We ran harmonic transition-state theory on RPBE//rev-vdW-DF2 on the reaction MoO(C2H5)Cl3* → MoO(C2H4)Cl3* + H* on Mo(110) (remark: only an estimate, as no saddle converged) and found that its lg(k_fwd/s⁻¹) at 200 °C is 11.6, its lg(k_fwd/s⁻¹) at 300 °C is 11.8, its lg(k_fwd/s⁻¹) at 400 °C is 11.9 and its log10 of the backward rate constant in site⁻¹ s⁻¹ at 300 °C and unit coverages is 5.2.
When amorphous InGaZnO₄ with an O vacancy, quenched at a rate of 270 K/ps (mean over O sites bonded to 2 In + 1 Ga + 1 Zn) is calculated with r2SCAN (remark: a learned potential made the glass; not checked against measurements), the relative energy with respect to the average oxygen site, charge +2 is -0.03 eV.